DFT results

With DFT-PBEsol, we obtain for a (10-10) film of YPt2Sn (about 12 Å thick, with Ni for the outermost Pt) a calculated E<sub>g</sub> of 0.00 eV.
Calculations on InNi<sub>2</sub>Co<sub>2</sub>Sb (P-6m2, #187) with DFT-PBEsol (remark: not the ground state) yield a calculated E<sub>g</sub> of 0.00 eV.
With TASK, we obtain for VSc<sub>2</sub>AsO<sub>8</sub> (I-4m2, #119) a calculated E<sub>g</sub> of 4.04 eV.
Calculations on RbCs<sub>3</sub>OBr<sub>2</sub> (Immm, #71) with TPSS yield a calculated E<sub>g</sub> of 1.06 eV.
With HSEsol+SOC, we obtain for the (001) surface of Al<sub>6</sub>Au<sub>2</sub>Pd (Immm, #71) (t<sub>film</sub> = 6.3 Å) a calculated E<sub>g</sub> of 0.00 eV.
With DFT-HSE06, we obtain for the (101) surface of PdMg<sub>5</sub> (P4/mmm, #123) (t<sub>film</sub> = 12.4 Å) a calculated E<sub>g</sub> of 0.00 eV.
With DFT-HSE06, we obtain for the (001) surface of CoHfAs (Pnma, #62) (t<sub>film</sub> = 10.7 Å) a calculated E<sub>g</sub> of 0.00 eV.
With DFT-HSE06, we obtain for the (10-10) surface of Au<sub>4</sub>MgCa<sub>2</sub>Sr (R-3m, #166) (t<sub>film</sub> = 4.3 Å) a calculated E<sub>g</sub> of 0.00 eV.